transition-state theory on r2SCAN+rVV10 run on non-crystalline HfO2 with 6.7 surface OH groups per square nanometer, reaction C3H9OSi* + H2O → C3H10OSi + OH* at a full inhibitor layer of methoxytrimethylsilane (bound by SiMe3(OMe) + H* → SiC3H9* + CH4O; 2.5 per nm²), supercell area 1.19 nm², p_gas = 10 Pa (remark: this method missed its lab check on layers' densities and losses; one patch of a glass that a learned potential made) finished: log10 of net reaction events per site per second at 150 °C, disregarding competing reactions = -0.2, log10 of net reaction events per site per second at 250 °C, disregarding competing reactions = 0.0, log10 of net reaction events per site per second at 350 °C, disregarding competing reactions = 0.0, log10 of net reaction events per site per second at 450 °C, disregarding competing reactions = 0.1
transition-state theory on rev-vdW-DF2//r2SCAN+rVV10 run on clean W(110), reaction HfCp(NMe2)3 → C11H22HfN3* + H* (by C-H scission; HfCp(NMe2)3 = (cyclopentadienyl)tris(dimethylamido)hafnium) at a full inhibitor layer of benzaldehyde (bound by benzaldehyde → C7H5O* + ½ H2; 2.0 per nm²), supercell area 1.48 nm², p_gas = 10 Pa (remark: not checked against measurements; a product has no bond to the surface, and might desorb; an unconfirmed saddle; assumes that the H is carried off; with estimated vibrations) finished: log10 of net reaction events per site per second at 150 °C, disregarding competing reactions = -7.9, log10 of net reaction events per site per second at 250 °C, disregarding competing reactions = -7.8, log10 of net reaction events per site per second at 350 °C, disregarding competing reactions = -7.7
transition-state theory on optB88-vdW//r2SCAN+rVV10 run on amorphous SiO2 with 4.1 OH per nm², reaction O-H* + Mo(NtBu)2(NMe2)2 → O-Mo(NtBu)2(NMe2)* + HNMe2 (Mo(NtBu)2(NMe2)2 = bis(tert-butylimido)bis(dimethylamido)molybdenum) at a full inhibitor layer of trimethoxy(propyl)silane (bound by Si(nPr)(OMe)3 + H* → SiC5H13O2* + CH4O; 2.8 per nm²), less one molecule per cell,, 1.45 nm² cell, gas at 10 Pa (remark: not checked against measurements; one patch of a glass that a learned potential made; the slab has a lower form; with estimated vibrations) finished: log10 of net reaction events per site per second at 150 °C, disregarding competing reactions = -0.5, log10 of net reaction events per site per second at 250 °C, disregarding competing reactions = -1.3, log10 of net reaction events per site per second at 350 °C, disregarding competing reactions = -2.0
transition-state theory on optB88-vdW//r2SCAN+rVV10 run on a-Si3N4 surface bearing 4.3 NH2 groups and 4.3 NH groups per nm², reaction [C2H3O2]* + MoO2Br2 → Br* + [C2H3O2]MoO2Br at a full inhibitor layer of acetic acid (bound by AcOH + NH2* → C2H3O2* + NH3; 4.3 per nm²), less one molecule per cell,, supercell area 1.16 nm², p_gas = 10 Pa (remark: not checked against measurements; from a constrained structure, not a true saddle; its edge-sharing tetrahedra may be unusually reactive; one patch of a glass that a learned potential made; the slab has a lower form; with estimated vibrations) finished: log10 of net reaction events per site per second at 250 °C, disregarding competing reactions = -7.9, log10 of net reaction events per site per second at 400 °C, disregarding competing reactions = -6.3, log10 of net reaction events per site per second at 550 °C, disregarding competing reactions = -5.3
transition-state theory on rev-vdW-DF2//r2SCAN+rVV10 run on clean Ru(0001), reaction Si(nBu)(OH)3 → C4H11O3Si* + H* (by C-H scission; Si(nBu)(OH)3 = butyltrihydroxysilane), supercell area 1.01 nm², p_gas = 10 Pa (remark: this method missed its lab check on sticking probabilities; assumes that the H is carried off; crowded by its periodic images; with estimated vibrations) finished: log10 of net reaction events per site per second at 150 °C, disregarding competing reactions = 4.3, log10 of net reaction events per site per second at 250 °C, disregarding competing reactions = 4.3, log10 of net reaction events per site per second at 350 °C, disregarding competing reactions = 4.2, log10 of net reaction events per site per second at 450 °C, disregarding competing reactions = 3.7
transition-state theory on optB88-vdW//r2SCAN+rVV10 run on clean Cu(111), reaction MoCl5 → MoCl4* + Cl* at a full inhibitor layer of butylphosphonic acid (bound by BuPO3H2 → PC4H10O3* + ½ H2; 5.4 per nm²), less one molecule per cell,, supercell area 1.48 nm², p_gas = 10 Pa (remark: not checked against measurements; each molecule is taken to wait as the bound ion; from a constrained structure, not a true saddle; the adsorbed precursor is ionized, so this holds only at about one per cell; the inhibitors move aside, over an unknown barrier; the product can fall back, so it assumes a further step that takes 1 s; the reference layer relaxed to a lower form; the top may be a constrained point on the way into the layer; with estimated vibrations) finished: log10 of net reaction events per site per second at 250 °C, disregarding competing reactions = -5.7, log10 of net reaction events per site per second at 400 °C, disregarding competing reactions = -7.4, log10 of net reaction events per site per second at 550 °C, disregarding competing reactions = -8.5
transition-state theory on HSE06-D3(BJ)//r2SCAN+rVV10 run on amorphous Al2O3 with 7.2 OH per nm², reaction O-H* + GeH4 → O-GeH3* + H2, 1.11 nm² cell, gas at 10 Pa (remark: r2SCAN+rVV10 missed its lab check on sticking probabilities; a higher saddle may lie on the way; a lower path may exist; includes a surface proton's move; one patch of a glass that a learned potential made; other bonds change too; the slab has a lower form) finished: log10 of net reaction events per site per second at 150 °C, disregarding competing reactions = -13.8, log10 of net reaction events per site per second at 250 °C, disregarding competing reactions = -11.1, log10 of net reaction events per site per second at 350 °C, disregarding competing reactions = -9.2, log10 of net reaction events per site per second at 450 °C, disregarding competing reactions = -7.8
transition-state theory on r2SCAN+rVV10 run on clean Mo(110), reaction [C4H7O]* + Mo(cht)(CO)3 → [C4H7O]Mo(cht)(CO)2* + CO (Mo(cht)(CO)3 = tricarbonyl(cycloheptatriene)molybdenum) at a full inhibitor layer of butanal (bound by butanal → C4H7O* + ½ H2; 5.9 per nm²), less one molecule per cell,, supercell area 1.54 nm², p_gas = 10 Pa (remark: not checked against measurements; a spectator ligand has slipped on or left its metal; an unconfirmed saddle; with estimated vibrations) finished: log10 of net reaction events per site per second at 150 °C, disregarding competing reactions = -26.8, log10 of net reaction events per site per second at 250 °C, disregarding competing reactions = -22.5, log10 of net reaction events per site per second at 350 °C, disregarding competing reactions = -19.6
transition-state theory on r2SCAN+rVV10 run on H-terminated Si(100)-(2×1), one H per surface dimer atom, reaction Si-H* + SnCl4 → Si-Cl* + SnHCl3, supercell area 1.18 nm², p_gas = 10 Pa (remark: this method missed its lab check on sticking probabilities) finished: log10 of net reaction events per site per second at 150 °C, disregarding competing reactions = -7.9, log10 of net reaction events per site per second at 250 °C, disregarding competing reactions = -6.4, log10 of net reaction events per site per second at 350 °C, disregarding competing reactions = -5.3, log10 of net reaction events per site per second at 450 °C, disregarding competing reactions = -4.5
transition-state theory on optB88-vdW//r2SCAN+rVV10 run on clean TiN(100) surface, reaction Mo(PhEt)2 → C16H19Mo* + H* (by C-H scission, on the surface's metal atoms; Mo(PhEt)2 = bis(ethylbenzene)molybdenum) at a full inhibitor layer of 3-hexyne (bound by hexyne → C6H9* + ½ H2; 2.8 per nm²), less one molecule per cell,, supercell area 1.78 nm², p_gas = 10 Pa (remark: not checked against measurements; a spectator ligand has slipped on or left its metal; a structure isn't fully relaxed; an unconfirmed saddle; assumes that the H is carried off; with estimated vibrations) finished: log10 of net reaction events per site per second at 150 °C, disregarding competing reactions = -4.4, log10 of net reaction events per site per second at 250 °C, disregarding competing reactions = -3.9, log10 of net reaction events per site per second at 350 °C, disregarding competing reactions = -3.6